DFT results

TaTi3Mo5 (Cm) was studied in SCAN+rVV10 (remark: doubtful: it includes the strain energy of another functional's geometry), where its energy of mixing from Ti4Mo5 and Ta4Mo5 in the Fmmm structure equals 0.647 meV/atom.